Calculated properties

monoclinic K7Ba5Cu7O12 (space group Cm, #8) (temperature: 450) was studied in DFT-HSE06, where its lattice part of the thermal conductivity parallel to c at 450 K (Boltzmann transport theory, HSE06 hybrid DFT) equals 1.09 W/mK.